First-principles data

Calculations on PtRu3Al4 (space group P4/mmm) with r2SCAN yield a density of states within about 0.4 eV of the Fermi level of 0.545 states/eV per atom. Calculations on Nb3V2Tl (space group Cmmm) with r2SCAN-L yield a density of states within about 0.4 eV of the Fermi level of 0.972 states/eV per atom. With r2SCAN, we obtain for a Sc substitutional on Y (next to 7 Pd) in orthorhombic Y4Pd3Cu (space group Pmm2) (1 in 16) a density of states within about 0.4 eV of the Fermi level of 0.653 states/eV per atom. With LDA, we obtain for Y substituting for Ti in TiCr2 (space group Fd-3m) (1 in 8) a density of states within about 0.4 eV of the Fermi level of 0.838 states/eV per atom. With MS-PBEl, we obtain for ZrSn3S5Te3 (space group P3m1) a density of states within about 0.4 eV of the Fermi level of 0.244 states/eV per atom. Calculations on monoclinic Sc4CuSeS2 (space group P2/m) with r2SCAN yield a density of states within about 0.4 eV of the Fermi level of 0.531 states/eV per atom. Calculations on an ultrathin sheet of Nb2RhS6 with mBEEF yield a density of states within about 0.4 eV of the Fermi level of 0.252 states/eV per atom. Calculations on orthorhombic Cu2CdGeSe2Te2 (space group Fmm2) with PBEsol yield a density of states within about 0.4 eV of the Fermi level of 0.144 states/eV per atom.